Computed values

BeCs2O2 (space group P2_1/c, #14)
functional: r²SCAN+rVV10 with independent particles and HSE06's gap, at 589 nm
double refraction at 589 nm (if that is longer than the direct-gap wavelength): 0.057
sub-direct-gap refractive index n(589 nm): 1.79

TiBi2O5 (space group Cmc2_1, #36)
functional: r²SCAN with independent particles and HSE06's gap, at 589 nm
double refraction at 589 nm (if that is longer than the direct-gap wavelength): 0.030
sub-direct-gap refractive index n(589 nm): 2.29